DFT results

We ran PBEsol on a neutral missing O atom (Va_O) (next to 2 Ti and 1 V) in VTiO4 [#65] (supercell of 24 atoms) and found that its density of states within about 0.4 eV of the Fermi level is 0.483 states/eV per atom, its spin polarisation near the Fermi level is 80.02 %, its net spin moment of the cell is 5.997 μB and its largest spin moment on one atom is 1.039 μB.
We ran WC on a neutral missing Cu atom (VCu) in Al5CuMoW [#123] (supercell of 32 atoms) and found that its density of states within about 0.4 eV of the Fermi level is 0.211 states/eV per atom.
We ran PBEsol on NbVN2 [P3m1] and found that its density of states within about 0.4 eV of the Fermi level is 0.581 states/eV per atom.
We ran TPSS on TiZrGe2Si2 [#5] and found that its density of states within about 0.4 eV of the Fermi level is 0.342 states/eV per atom.